PtAu4 in I4/m / G₀W₀@r2SCAN / excited-electron lifetime at 2 eV from one-shot GW: 12.9 fs / electron inelastic mean free path λ at 2 eV in the G0W0 approximation: 18.3 nm / electron inelastic mean free path λ at 5 eV in the G0W0 approximation: 4.2 nm / G0W0 quasiparticle lifetime of holes 2 eV below the Fermi level: 5.9 fs / hot-hole inelastic mean free path λ_h at 2 eV from one-shot GW: 1.4 nm
Ba3SrNiO5 in P4/nmm / r2SCAN+U / ρ: 5.83 g/cc / energy relative to competing phases: 49 meV per atom
(001) β-Ta surface in P42/mnm / r2SCAN / surface energy per unit area: 2.76 J/m2 [observed: Ta (bcc, Im-3m): mean surface energy 2.9 J/m² (value for 0 K)]
RbNaMo2O4 in R-3m / r2SCAN+U / ρ: 5.71 g/cc / energy relative to competing phases: 48 meV per atom
KAu3SnSi2Te6 in P312 / r2SCAN+rVV10 / ρ: 6.55 g/cc / energy relative to competing phases: 70 meV per atom / atomization energy per atom: 3.32 eV atom⁻¹
(103) SnTe3 surface in P4/mmm / r2SCAN+rVV10 / surface energy per unit area: 0.33 J/m2
LiNiO2 in P21/c / r2SCAN+U / volume: 8.3 Å³/atom
(41-50) PbGeF6 surface in R-3 / r2SCAN / surface energy per unit area: 0.30 J/m2
Cs2TlGaTe4 in C2 / r2SCAN / ΔE_f: -0.77 eV atom⁻¹
Cs3KSnO4 in P21/c / HSE06 / calculated minimum direct band gap: 4.06 eV
CdSc2O4 in Fd-3m / r2SCAN / ε_∞ (r2SCAN): 4.20
(10-12) Bi2PTe3Br3 surface in P31m / r2SCAN+rVV10 (remark: perhaps lowered by a distortion) / surface energy per unit area: 0.34 J/m2